Computed values

r2SCAN+rVV10 predicts that a Hf atom (in C8H20HfN2; bonded to 2 N, and to 4 O of the surface) of the adsorbed product of the step O-H* + O-Hf(NEt2)3* → (O)2Hf(NEt2)2* + HNEt2 (earlier: Hf(NEt2)4 binds at O-H and loses NEt2 as HNEt2) on hydroxylated (-111) surface of monoclinic HfO2 with 2.3 terminal and 2.3 bridging OH groups per nm² (surface coverage 0.76 nm⁻²) (remark: the product may have lower forms) has a smallest bonded Hf–N distance of 2.03 angstrom, a maximum bond distance r_max(Hf–N) of 2.26 angstrom, a distance from Hf to the nearest surface O atom of 1.93 angstrom, a max. Hf-O bond length (adsorbate-substrate) of 2.62 angstrom and a height z (z = 0 at the top heavy atom of the adsorbate-free surface) of 0.4 angstrom.

r2SCAN+rVV10 predicts that a Hf atom (in C6H19HfN4; bonded to 3 N, and to 2 N of the surface) of the adsorbed product of the step N-Hf(NEtMe)3* + N2H4 → N-Hf(NEtMe)2(NHNH2)* + HNEtMe (earlier: Hf(NEtMe)4 binds at N-H and loses NEtMe as HNEtMe) on β-Si3N4(0001) termination carrying 6.0 NH2 + 6.0 NH per nm² (surface coverage 0.67 nm⁻²) (remark: the product may have lower forms) has a smallest bonded Hf–N distance of 2.05 angstrom, a maximum bond distance r_max(Hf–N) of 2.12 angstrom, a distance from Hf to the nearest surface N atom of 2.11 angstrom, a max. Hf-N bond length (adsorbate-substrate) of 2.53 angstrom and a height z (z = 0 at the top heavy atom of the adsorbate-free surface) of 1.5 angstrom.

r2SCAN+rVV10 gives a Hf atom (bonded to 3 N and 5 C, and to O of the surface) of intact adsorbed HfCp(NMe2)3 on amorphous InGaZnO4 with 6.9 OH per nm² (coverage 0.86 per nm²) (remark: one small patch, and a learned potential made the glass; the surface is metastable, as it has a lower form) a smallest bonded Hf–N distance of 2.06 angstrom, a maximum bond distance r_max(Hf–N) of 2.31 angstrom, a smallest bonded Hf–C distance of 2.53 angstrom, a maximum bond distance r_max(Hf–C) of 2.54 angstrom, an adsorbate–substrate bond distance d(Hf–O) of 2.13 angstrom and a height z (z = 0 at the top heavy atom of the adsorbate-free surface) of 1.3 angstrom.

r2SCAN+rVV10 gives a Hf atom (in C6H18HfN3; bonded to 3 N, and to 2 N of the surface) of the adsorbed product of the step Hf(NMe2)4 → Hf(NMe2)3* + NMe2* on clean GaN(10-10) surface (surface coverage 1.01 nm⁻²) (remark: the product may have lower forms) a smallest bonded Hf–N distance of 2.07 angstrom, a maximum bond distance r_max(Hf–N) of 2.29 angstrom, a distance from Hf to the nearest surface N atom of 2.13 angstrom, a max. Hf-N bond length (adsorbate-substrate) of 2.14 angstrom and a height z (z = 0 at the top heavy atom of the adsorbate-free surface) of 1.6 angstrom.